transition-state theory on ωB97M(2)//PBE0-D3(BJ) gives the gas-phase reaction Hf(iPr)(NMe2)3 → HfH(NMe2)3 + propene (remark: not checked against measurements) a log10 of the high-pressure rate constant in s⁻¹ (200 °C) of -2.8, a log10 of the high-pressure rate constant in s⁻¹ (300 °C) of -0.1 and a log10 of the high-pressure rate constant in s⁻¹ (400 °C) of 1.8. transition-state theory on ωB97M(2)//PBE0-D3(BJ) gives the gas-phase reaction TeHI → Te + HI (remark: not checked against measurements; the products need a change of spin) a log10 of the high-pressure rate constant in s⁻¹ (200 °C) of -5.7, a log10 of the high-pressure rate constant in s⁻¹ (300 °C) of -2.3 and a log10 of the high-pressure rate constant in s⁻¹ (400 °C) of 0.0. transition-state theory on ωB97M-V//PBE0-D3(BJ) predicts that the gas-phase reaction Mo(OiPr)6 → MoH(OiPr)5 + Me2CO (remark: not checked against measurements) has a log10 of the high-pressure rate constant in s⁻¹ (200 °C) of -6.1, a log10 of the high-pressure rate constant in s⁻¹ (300 °C) of -2.8 and a log10 of the high-pressure rate constant in s⁻¹ (400 °C) of -0.4. transition-state theory on PBE0-D3(BJ) predicts that the gas-phase reaction Si(OMe)3(OtBu) → Si(OH)(OMe)3 + Me2C=CH2 (remark: not checked against measurements) has a log10 of the high-pressure rate constant in s⁻¹ (200 °C) of -10.6, a log10 of the high-pressure rate constant in s⁻¹ (300 °C) of -6.3 and a log10 of the high-pressure rate constant in s⁻¹ (400 °C) of -3.3. transition-state theory on CCSD(T)//PBE0-D3(BJ) gives the gas-phase reaction AlH2(OEt) → AlH + EtOH (remark: not checked against measurements) a log10 of the high-pressure rate constant in s⁻¹ (200 °C) of -19.6, a log10 of the high-pressure rate constant in s⁻¹ (300 °C) of -13.8 and a log10 of the high-pressure rate constant in s⁻¹ (400 °C) of -9.8. transition-state theory on r2SCAN-D4//PBE0-D3(BJ) predicts that the gas-phase reaction Ta(NtBu)H(NEt2)2 → Ta(NtBu)(NEt2) + HNEt2 (remark: not checked against measurements; the saddle lies below the separated products) has a log10 of the high-pressure rate constant in s⁻¹ (200 °C) of -17.4, a log10 of the high-pressure rate constant in s⁻¹ (300 °C) of -10.9 and a log10 of the high-pressure rate constant in s⁻¹ (400 °C) of -6.3. transition-state theory on ωB97M(2)//PBE0-D3(BJ) predicts that the gas-phase reaction Zn(tBu)Cl → ZnHCl + Me2C=CH2 (remark: not checked against measurements) has a log10 of the high-pressure rate constant in s⁻¹ (200 °C) of -11.2, a log10 of the high-pressure rate constant in s⁻¹ (300 °C) of -6.8 and a log10 of the high-pressure rate constant in s⁻¹ (400 °C) of -3.7. transition-state theory on ωB97M-V//PBE0-D3(BJ) predicts that the gas-phase reaction Sn(iPr)(NMe2)3 → SnH(iPr)(NMe2)2 + MeN=CH2 (remark: not checked against measurements) has a log10 of the high-pressure rate constant in s⁻¹ (200 °C) of -13.4, a log10 of the high-pressure rate constant in s⁻¹ (300 °C) of -8.7 and a log10 of the high-pressure rate constant in s⁻¹ (400 °C) of -5.4. transition-state theory on ωB97M(2)//PBE0-D3(BJ) predicts that the gas-phase reaction Zr(MeCp)(OiPr)3 → Zr(MeCp)(OH)(OiPr)2 + propene (remark: not checked against measurements) has a log10 of the high-pressure rate constant in s⁻¹ (200 °C) of -15.6, a log10 of the high-pressure rate constant in s⁻¹ (300 °C) of -10.5 and a log10 of the high-pressure rate constant in s⁻¹ (400 °C) of -6.9. transition-state theory on PBE0-D3(BJ) predicts that the gas-phase reaction BiH2(vinyl) → BiH + C2H4 (remark: not checked against measurements; the products need a change of spin) has a log10 of the high-pressure rate constant in s⁻¹ (200 °C) of 1.0, a log10 of the high-pressure rate constant in s⁻¹ (300 °C) of 3.1 and a log10 of the high-pressure rate constant in s⁻¹ (400 °C) of 4.7. transition-state theory on r2SCAN-D4//PBE0-D3(BJ) gives the gas-phase reaction Ge(tBu)4 → GeH(tBu)3 + Me2C=CH2 (remark: not checked against measurements) a log10 of the high-pressure rate constant in s⁻¹ (200 °C) of -25.2, a log10 of the high-pressure rate constant in s⁻¹ (300 °C) of -18.2 and a log10 of the high-pressure rate constant in s⁻¹ (400 °C) of -13.3. transition-state theory on r2SCAN-D4//PBE0-D3(BJ) gives the gas-phase reaction PEt3 → PHEt2 + C2H4 (remark: not checked against measurements) a log10 of the high-pressure rate constant in s⁻¹ (200 °C) of -17.0, a log10 of the high-pressure rate constant in s⁻¹ (300 °C) of -11.6 and a log10 of the high-pressure rate constant in s⁻¹ (400 °C) of -7.8. transition-state theory on ωB97M(2)//PBE0-D3(BJ) predicts that the gas-phase reaction Ag(NEtMe) → AgH + MeN=CHMe (remark: not checked against measurements) has a log10 of the high-pressure rate constant in s⁻¹ (200 °C) of -3.0, a log10 of the high-pressure rate constant in s⁻¹ (300 °C) of -0.1 and a log10 of the high-pressure rate constant in s⁻¹ (400 °C) of 1.9. transition-state theory on ωB97M-V//PBE0-D3(BJ) predicts that the gas-phase reaction Al(iPr)3 → AlH(iPr)2 + propene (remark: not checked against measurements) has a log10 of the high-pressure rate constant in s⁻¹ (200 °C) of -0.9, a log10 of the high-pressure rate constant in s⁻¹ (300 °C) of 1.5 and a log10 of the high-pressure rate constant in s⁻¹ (400 °C) of 3.2. transition-state theory on ωB97M-V//PBE0-D3(BJ) gives the gas-phase reaction SnH3(NHMe) → SnH2 + MeNH2 (remark: not checked against measurements) a log10 of the high-pressure rate constant in s⁻¹ (200 °C) of -9.0, a log10 of the high-pressure rate constant in s⁻¹ (300 °C) of -5.1 and a log10 of the high-pressure rate constant in s⁻¹ (400 °C) of -2.4. transition-state theory on ωB97M(2)//PBE0-D3(BJ) gives the gas-phase reaction AlH2(OMe) → AlH3 + HCHO (remark: not checked against measurements; the saddle lies below the separated products) a log10 of the high-pressure rate constant in s⁻¹ (200 °C) of -7.5, a log10 of the high-pressure rate constant in s⁻¹ (300 °C) of -3.9 and a log10 of the high-pressure rate constant in s⁻¹ (400 °C) of -1.3. transition-state theory on ωB97M(2)//PBE0-D3(BJ) predicts that the gas-phase reaction Zr(NEt2)4 → ZrH(NEt2)3 + EtN=CHMe (remark: not checked against measurements; the saddle lies below the separated products) has a log10 of the high-pressure rate constant in s⁻¹ (200 °C) of -5.5, a log10 of the high-pressure rate constant in s⁻¹ (300 °C) of -2.3 and a log10 of the high-pressure rate constant in s⁻¹ (400 °C) of 0.0. transition-state theory on PBE0-D3(BJ) gives the gas-phase reaction Cu(OiPr) → CuH + Me2CO (remark: not checked against measurements) a log10 of the high-pressure rate constant in s⁻¹ (200 °C) of 2.0, a log10 of the high-pressure rate constant in s⁻¹ (300 °C) of 4.0 and a log10 of the high-pressure rate constant in s⁻¹ (400 °C) of 5.4. transition-state theory on ωB97M-V//PBE0-D3(BJ) gives the gas-phase reaction Y(OtBu)3 → Y(OH)(OtBu)2 + Me2C=CH2 (remark: not checked against measurements) a log10 of the high-pressure rate constant in s⁻¹ (200 °C) of -17.6, a log10 of the high-pressure rate constant in s⁻¹ (300 °C) of -12.2 and a log10 of the high-pressure rate constant in s⁻¹ (400 °C) of -8.5. transition-state theory on PBE0-D3(BJ) gives the gas-phase reaction GaH2(NiPr2) → GaH + HNiPr2 (remark: not checked against measurements) a log10 of the high-pressure rate constant in s⁻¹ (200 °C) of -12.3, a log10 of the high-pressure rate constant in s⁻¹ (300 °C) of -7.8 and a log10 of the high-pressure rate constant in s⁻¹ (400 °C) of -4.6. transition-state theory on PBE0-D3(BJ) predicts that the gas-phase reaction SiH3(OtBu) → SiH3(OH) + Me2C=CH2 (remark: not checked against measurements) has a log10 of the high-pressure rate constant in s⁻¹ (200 °C) of -11.1, a log10 of the high-pressure rate constant in s⁻¹ (300 °C) of -6.8 and a log10 of the high-pressure rate constant in s⁻¹ (400 °C) of -3.7. transition-state theory on CCSD(T)//PBE0-D3(BJ) gives the gas-phase reaction Sc(NHMe)3 → ScH(NHMe)2 + HN=CH2 (remark: not checked against measurements; the saddle lies below the separated products) a log10 of the high-pressure rate constant in s⁻¹ (200 °C) of -5.1, a log10 of the high-pressure rate constant in s⁻¹ (300 °C) of -1.0 and a log10 of the high-pressure rate constant in s⁻¹ (400 °C) of 1.9. transition-state theory on r2SCAN-D4//PBE0-D3(BJ) gives the gas-phase reaction Mo(NEt2)6 → Mo(NHEt)(NEt2)5 + C2H4 (remark: not checked against measurements; the program warned about an electronic state; a species has a lower, rearranged form) a log10 of the high-pressure rate constant in s⁻¹ (200 °C) of -14.5, a log10 of the high-pressure rate constant in s⁻¹ (300 °C) of -9.5 and a log10 of the high-pressure rate constant in s⁻¹ (400 °C) of -6.0. transition-state theory on ωB97M-V//PBE0-D3(BJ) gives the gas-phase reaction SbH2Br → SbH + HBr (remark: not checked against measurements; spin-contaminated; the products need a change of spin) a log10 of the high-pressure rate constant in s⁻¹ (200 °C) of -9.1, a log10 of the high-pressure rate constant in s⁻¹ (300 °C) of -5.1 and a log10 of the high-pressure rate constant in s⁻¹ (400 °C) of -2.3. transition-state theory on CCSD(T)//PBE0-D3(BJ) gives the gas-phase reaction Zr(nPr)(OMe)3 → ZrH(OMe)3 + propene (remark: not checked against measurements) a log10 of the high-pressure rate constant in s⁻¹ (200 °C) of -1.8, a log10 of the high-pressure rate constant in s⁻¹ (300 °C) of 0.8 and a log10 of the high-pressure rate constant in s⁻¹ (400 °C) of 2.7. transition-state theory on CCSD(T)//PBE0-D3(BJ) predicts that the gas-phase reaction AsH2(iBu) → AsH3 + Me2C=CH2 (remark: not checked against measurements) has a log10 of the high-pressure rate constant in s⁻¹ (200 °C) of -14.9, a log10 of the high-pressure rate constant in s⁻¹ (300 °C) of -9.9 and a log10 of the high-pressure rate constant in s⁻¹ (400 °C) of -6.4. transition-state theory on PBE0-D3(BJ) predicts that the gas-phase reaction Si(OEt)4 → Si(OH)(OEt)3 + C2H4 (remark: not checked against measurements) has a log10 of the high-pressure rate constant in s⁻¹ (200 °C) of -14.6, a log10 of the high-pressure rate constant in s⁻¹ (300 °C) of -9.5 and a log10 of the high-pressure rate constant in s⁻¹ (400 °C) of -5.9. transition-state theory on PBE0-D3(BJ) predicts that the gas-phase reaction As(NMe2)3 → AsH(NMe2)2 + MeN=CH2 (remark: not checked against measurements) has a log10 of the high-pressure rate constant in s⁻¹ (200 °C) of -21.2, a log10 of the high-pressure rate constant in s⁻¹ (300 °C) of -15.1 and a log10 of the high-pressure rate constant in s⁻¹ (400 °C) of -10.8. transition-state theory on r2SCAN-D4//PBE0-D3(BJ) predicts that the gas-phase reaction Si(iPr)(OMe)3 → SiH(OMe)3 + propene (remark: not checked against measurements) has a log10 of the high-pressure rate constant in s⁻¹ (200 °C) of -23.8, a log10 of the high-pressure rate constant in s⁻¹ (300 °C) of -17.4 and a log10 of the high-pressure rate constant in s⁻¹ (400 °C) of -12.9. transition-state theory on PBE0-D3(BJ) gives the gas-phase reaction ZnMe(OMe) → ZnHMe + HCHO (remark: not checked against measurements) a log10 of the high-pressure rate constant in s⁻¹ (200 °C) of -4.4, a log10 of the high-pressure rate constant in s⁻¹ (300 °C) of -1.4 and a log10 of the high-pressure rate constant in s⁻¹ (400 °C) of 0.8. transition-state theory on CCSD(T)//PBE0-D3(BJ) gives the gas-phase reaction SiMe3(nPr) → SiHMe3 + propene (remark: not checked against measurements) a log10 of the high-pressure rate constant in s⁻¹ (200 °C) of -27.0, a log10 of the high-pressure rate constant in s⁻¹ (300 °C) of -19.9 and a log10 of the high-pressure rate constant in s⁻¹ (400 °C) of -14.9. transition-state theory on r2SCAN-D4//PBE0-D3(BJ) gives the gas-phase reaction TiCpH(NMe2)2 → TiCp(NMe2) + HNMe2 (remark: not checked against measurements; the saddle lies below the separated products; the program warned about an electronic state; the products need a change of spin) a log10 of the high-pressure rate constant in s⁻¹ (200 °C) of -5.5, a log10 of the high-pressure rate constant in s⁻¹ (300 °C) of -2.2 and a log10 of the high-pressure rate constant in s⁻¹ (400 °C) of 0.1.